First-principles data

wurtzite AlN:Sc with 33.3% cation substitution and Sc columns running along the c axis, σ = 0, Al32Sc16N48 supercell, monodomain | PBEsol | piezoelectric constant e33: 2.53 C/m² | piezoelectric constant e31: -0.76 C/m² | piezoelectric constant e15: -0.27 C/m² | piezoelectric constant e31,f of a clamped film: -2.39 C/m²
bare Rh(111), F atom (bonded to Ti, and to Rh of the surface; one of 3 alike) of intact adsorbed TiF4, coverage 1.01 per nm² | RPBE ΔSCF on r2SCAN+rVV10 geometries (remark: not checked against measurements) | core-level F 1s binding-energy shift (relative to F bonded to Ti in gaseous TiF4, after adding the adsorbate-free surface's work function): -4.24 eV